Calculated properties

methylated a-SiO2 representing SiOCH, with surface densities of 2.8 nm⁻² for Si-CH3 and 1.4 nm⁻² for OH, butanethiol adsorbed, supercell area of 1.45 nm²; r²SCAN+rVV10 (remark: one patch of a glass that a learned potential made; the slab may have a lower form); change in the cell's dipole moment on adsorption (positive if its positive end points outward): 0.01 e Å; zero-point correction to the adsorption energy: 0.04 eV; harmonic entropy of adsorption (250 °C, 1 bar): -168 J/(mol K)
bare (110) face of tungsten, 2,2,6,6-tetramethyl-3,5-heptanedione (enol) adsorbed, supercell area of 1.48 nm²; r²SCAN+rVV10; change in the cell's dipole moment on adsorption (positive if its positive end points outward): 0.90 e Å; change in work function on adsorption: -1.10 eV; zero-point correction to the adsorption energy: -0.13 eV; harmonic entropy of adsorption (250 °C, 1 bar): -242 J/(mol K)
amorphous Si3N4 with 4.3 NH2 and 4.3 NH per 100 Å² of surface, bis(tert-butylimido)bis(dimethylamido)molybdenum adsorbed, supercell area of 2.33 nm²; r²SCAN+rVV10 (remark: one patch of a glass that a learned potential made; the slab has a lower form); change in the cell's dipole moment on adsorption (positive if its positive end points outward): -0.17 e Å; zero-point correction to the adsorption energy: 0.03 eV; harmonic entropy of adsorption (250 °C, 1 bar): -213 J/(mol K)
TiN(100) (clean surface), SiH2I2 adsorbed, supercell area of 1.16 nm²; r²SCAN+rVV10; change in the cell's dipole moment on adsorption (positive if its positive end points outward): -1.14 e Å; change in work function on adsorption: 1.75 eV; zero-point correction to the adsorption energy: -0.03 eV; harmonic entropy of adsorption (250 °C, 1 bar): -165 J/(mol K)